the reaction NH3* → NH2* + H* on Ru(0001) precovered with 1.9 acac per nm², 1.59 nm² cell, acac: acetylacetonate
functional: rev-vdW-DF2
remark: this method missed its lab check on clean surfaces' barriers; the barrier may be too high, as the path starts above the reactants' lowest state
activation barrier relative to the adsorbed reactant: 1.76 eV
E_a,rev (from separately adsorbed products): 1.46 eV

reaction Mo(CH2CHCH2)(Cp)* → Mo(CH2CHCH2)* + (Cp)* on Mo(321)
functional: RPBE//rev-vdW-DF2
remark: the barrier may be too low, as DFT didn't follow the whole path; the barrier may be far too high, as the path may not begin at the reactant's lowest pose
activation barrier relative to the adsorbed reactant: 0.47 eV